crystal & symmetry & case & theory & remark & density of states within about 0.4 eV of the Fermi level [states/eV per atom] \\
\hline
InIrO$_4$ & P2/c & neutral antisite indium on the iridium sublattice, 24-atom supercell & HISS & doubtful: a missing or small moment may come from starting with too little spin, or none & 0.174 \\
Hf2Zr6AsP7 & P4/mmm & far pair & HSE06 hybrid DFT & - & 0.368 \\
MoRu$_5$ & Amm2 & - & r²SCAN+SOC & - & 0.841 \\
Ag$_2$PdSc$_3$ & P4/mmm & neutral palladium monovacancy, 24-atom supercell & AM05 & - & 1.013 \\